## CsCl3 (R-3m)
r2SCAN results
remark: doubtful
harmonic mean of the directional hole effective masses: 5.096 m_e

## cubic calcium indate (CaIn2O4) (Fd-3m)
HSE06 results
remark: doubtful
harmonic mean of the directional hole effective masses: 1.721 m_e